Simulation summary

RPBE on rescaled r2SCAN geometries gives Cl trapped at a vacancy of C in Ti2CN [I4_1/amd, tetragonal] (neighbours of Cl: 6 Ti, 5 N, 7 C, one host N hopped from its site into a site of C, vacancy creation counted, Cl from Cl2 gas, removed C to the pure element) (remark: not checked against measurements) a dissolution energy neglecting zero-point vibrations of 1.96 eV and a dissolution energy with r2SCAN zero-point correction of 2.01 eV.
r2SCAN on HSE06 geometries predicts that the H_i-Ba_Hf complex in baddeleyite-type HfO2 (charge 0, spin 1/2, about C1 symmetry, nucleus: O with 1 O at 2.04 Å and 4 Hf at 2.12 to 2.77 Å, with the most spin) (remark: this charge is never the stable one) has a ¹⁷O quadrupolar coupling constant CQ of -7.07 MHz and a net unpaired spin inside the atomic Voronoi polyhedron of 0.509 electrons.
DFT (r2SCAN) predicts that cubic SrTiO3 (Pm-3m) with Ge on 6.25% of the Ti sites (1.0×10²¹ cm⁻³) (periodic array of neutral dopants, at the undoped r2SCAN lattice) (remark: not checked against measurements) has a ⟨Δa/a⟩ expected on full cell relaxation of -0.175 %, a relative change in lattice parameter per unit dopant concentration of -1.66 Å^3 and a theoretical change in Eg due only to the lattice strain from the dopants of 0.012 eV.
DFT (r2SCAN) gives the Ga_Al-Cl_O complex in α-Al2O3 (net charge +1 e) (remark: such values missed their lab check) an O 1s binding energy shift relative to defect-free bulk in the initial-state approximation (single atom 3.6 Å from the defect centre) of 0.46 eV, an O 1s binding energy shift relative to defect-free bulk in the initial-state approximation (single atom 3.8 Å from the defect centre) of 0.47 eV, an O 1s binding energy shift relative to defect-free bulk in the initial-state approximation (single atom 3.9 Å from the defect centre) of 0.61 eV and an O 1s binding energy shift relative to defect-free bulk in the initial-state approximation (single atom 4.7 Å from the defect centre) of 0.61 eV.
DD-PBE0 on HSE06 geometries gives the F_i-B_C complex in 4H-SiC (4H polytype, charge -1, spin 1/2, on the quasi-cubic site of C, about Cs symmetry, nucleus: B with 4 Si at 1.91 to 2.03 Å and 1 F at 2.14 Å, part of the defect and with the most spin) (remark: this charge is never the stable one) an isotropic component of the boron-11 hyperfine interaction of 27.6 MHz, an A_dip(¹¹B) (A∥ = A_iso + 2A_dip) of 29.2 MHz, a ¹¹B quadrupolar coupling constant CQ of 2.02 MHz and a net unpaired spin inside the atomic Voronoi polyhedron of 0.401 electrons.
LAK on r2SCAN geometries gives an O atom (bonded to 3 Ga; 2.95 Å from the defect) at interstitial H (charge -1; as H on metal; nearest metals Zn at 1.6 Å, Zn at 1.8 Å, Ga at 3.2 Å, Ga at 3.4 Å and Zn at 3.5 Å) in amorphous Ga-Zn oxide (Ga:Zn = 1:2) (remark: such values missed their lab check; a learned potential made the glass; usually not the lowest form at this charge; includes a lasting rearrangement of the glass) a ¹⁷O quadrupolar coupling constant C_Q of 4.45 MHz.
DFT (PBEsol) predicts that HfO2 (polar orthorhombic, Pca2_1) co-doped with La on 3.12% and Y on 3.12% of cation sites, with charge-compensating vacancies on 1.56% of the O sublattice (zero external stress, one special quasi-random Hf30LaYO63 cell, domain-wall-free switching with interchange of the spacer and polar layers) (remark: the same calculation in r2SCAN+rVV10 missed its lab check; another path to the same state is lower; real films switch at far lower fields) has an Ec,int from the path's maximum slope, forward direction of 16.4 MV/cm and an Ec,int from the path's maximum slope, backward direction of 14.3 MV/cm.
harmonic transition-state theory on RPBE//rev-vdW-DF2 gives hydrogen transfer from adsorbed CH2OH to the Si-terminated HfSi(210) surface (b < c < a setting) to form adsorbed HCHO a log10 of the rate constant of the forward reaction in s⁻¹ at 200 °C of 6.7, a log10 of the rate constant of the forward reaction in s⁻¹ at 300 °C of 7.7, a log10 of the rate constant of the forward reaction in s⁻¹ at 400 °C of 8.5 and a log₁₀(k_−1/s⁻¹), reverse step, per site with θ = 1 for each reacting adsorbate, T = 300 °C of 1.6.
rev-vdW-DF2 gives the band of the rock of CH3 bonded to N (the highest in wavenumber of 3 such; 3 modes per cell) at the reacting site after the step Zr-O-H* + Hf(NMe2)4 → Zr-O-Hf(NMe2)3* + HNMe2 (earlier: ZrCl4 binds at O-H and loses Cl as HCl, then H2O replaces the grafted group's Cl with OH, releasing HCl (three times)) on α-cristobalite SiO2(101) surface with 4.9 single silanol groups per nm² (slab model with a cell area of 1.6 nm²) (remark: such values missed their lab check in r2SCAN+rVV10; the product may have lower forms) an intensity-weighted centroid of the harmonic frequencies of 1242 1/cm.
binary-encounter-Bethe (BEB) theory on G0W0 levels//ωB97X-D3(BJ) gives gaseous SiH3(NH2) (name: aminosilane) (remark: not checked against measurements) a 100 eV total electron ionisation (EI) cross-section of 6.90 Å², a 200 eV total electron ionisation (EI) cross-section of 5.30 Å², a 500 eV total electron ionisation (EI) cross-section of 3.03 Å² and a 1000 eV total electron ionisation (EI) cross-section of 1.82 Å².
HSE06 ΔSCF on r2SCAN geometries predicts that an O atom (neighbours Zn at 1.96 Å (which has 4 O), In at 2.18 Å (5 O), In at 2.19 Å (6 O), In at 2.20 Å (5 O); 2.42 Å from the defect) at an O vacancy (charge +2; the missing O was bonded to 2 In and 2 Zn; nearest metals Zn at 2.1 Å, In at 2.4 Å, Zn at 2.5 Å, In at 2.7 Å and In at 3.2 Å) in amorphous In-Zn mixed oxide with a molar In-to-Zn ratio of 2:1 (remark: not checked against measurements; a learned potential made the glass; without the cell's charged background, about 0.2 eV higher per unit of positive charge) has an EB(O 1s) − ⟨EB(O 1s, defect-free film)⟩ of 0.17 eV.
harmonic transition-state theory on optB88-vdW//rev-vdW-DF2 gives the reaction SiH3N(CH3)2* → SiH2N(CH3)2* + H* on Si-terminated MnP-type RhSi(011) (axes b < a < c) precovered with 3.8 CH2CHCH2 per nm² (periodic surface cell of 1.58 square nanometres) (remark: the same calculation in rev-vdW-DF2 missed its lab check on clean surfaces' barriers; the layer rearranges into a higher form than its reference, and a lower one may exist; an adsorbed state may be short-lived; it may split as it lands; the layer has a lower arrangement that the search missed; may be too fast, as any rise to the separated fragments isn't counted) a log10 of the rate constant of the forward reaction in s⁻¹ at 200 °C of 12.9, a log10 of the rate constant of the forward reaction in s⁻¹ at 300 °C of 12.9 and a log10 of the rate constant of the forward reaction in s⁻¹ at 400 °C of 13.0.